Computed values

Compound; Case; Theory; Remark; Result
Si(100)-(2×1), with one F on each dimer atom; "etch step F2(g) → 2 F (together on the site's own Sn), with the surface's Si-Sn parted, and Si-F formed, and Sn-F parted (the first reaction of F2 near the Sn-Si dimer bond of (*Si)2(*SiF)SnF; Sn in place of the reacting Si atom), 1.18 nm² cell"; HSE06-D3(BJ)//r²SCAN+rVV10 with a ωB97M-V cluster correction; not checked against measurements; "energy change on adsorption of the intact reactant (negative if bound) -0.03 eV; ΔE_rxn from isolated reactants to product -6.40 eV"
(101) surface of α-cristobalite SiO2 with 4.9 F/nm²; "etch step (*O)SiF3 + F(g) → *O• + SiF4(g) (F• breaking the last Si-O back bond, from the Si side; once the site has reacted with 2 HF), in-plane supercell area: 1.63 nm2"; r²SCAN+rVV10; not checked against measurements; "energy of adsorption before the reaction step (negative if bound) -0.23 eV; reaction energy at infinite separation of both reactants and products -0.72 eV; energy of the adsorbed products relative to the separated reactants, before desorption -1.14 eV; energy of the desorbed gaseous product relative to its adsorbed state 0.41 eV"
otherwise H-saturated Ge(110); reaction Si3H8(g) → Si3H7* + H* (dissociative adsorption) at two bonded surface atoms (bare Ge and bare Ge), 1.36 nm² simulation cell; rev-vdW-DF2//r²SCAN+rVV10; not checked against measurements; "energy of adsorption before reaction, with negative values for bound states -0.47 eV; energy of reaction, from isolated reactants to product -1.41 eV"